α-cristobalite SiO2(101) surface with 4.9 single silanol groups per nm², band of the O-H stretch of OH bonded to Si (one mode per cell) at the reacting site before the step O-SiMe3* + SiH(NMe2)3 → O-SiH(NMe2)2* + SiMe3(NMe2) (earlier: SiMe3(NMe2) binds at O-H and loses NMe2 as HNMe2), lateral cell size 1.6 nm² by rev-vdW-DF2 (remark: not checked against measurements) → IR intensity per cell with the field normal to the surface 27 km/mol
Si(110) surface with all other sites capped by H, band of the torsion of SiH bonded to Si (mixed with the bend of H bonded to two Si; one mode per cell) at the reacting site after the step SiH3* → SiH* + H2(g) (at two bonded surface atoms (Si-SiH3 and Si-H)), lateral cell size 1.3 nm² by PBEsol (remark: not checked against measurements; the product may have lower forms) → IR intensity per cell with the field normal to the surface 0.7 km/mol
bare MgO(100), band of the symmetric Si-C stretch of CH3 bonded to Si (mixed with the Si-C stretch of CH3 bonded to Mg and Si; one mode per cell) at the reacting site after the step SiMe3(NMe2) → SiMe3* + NMe2*, lateral cell size 1.4 nm² by HSE06-D3(BJ) (remark: not checked against measurements; the product may have lower forms) → IR intensity per cell with the field normal to the surface 0.7 km/mol
amorphous InGaZnO4 with 6.9 OH per nm², band of the rock of SiH2 bonded to two O (mixed with the skeletal bend at SiH2 bonded to two O; one mode per cell) at the reacting site after the step O-H* + O-SiH2(NEt2)* → (O)2SiH2* + HNEt2 (earlier: SiH2(NEt2)2 binds at O-H and loses NEt2 as HNEt2), 1.2 nm² cell by r²SCAN+rVV10 (remark: not checked against measurements; one small patch, and a learned potential made the glass; the product may have lower forms) → IR intensity per cell with the field normal to the surface 28 km/mol